First-principles data

compound & functional & remark & ΔrH(298 K) [kJ/mol] \\
\hline
the gas-phase oxidative addition Rh(MeCp) + NH3 → RhH(MeCp)(NH2) & PBE0-D3(BJ)//ωB97X-D3(BJ) & the same calculation in ωB97M-V missed its lab check on transition metals' reaction enthalpies & -125.3 \\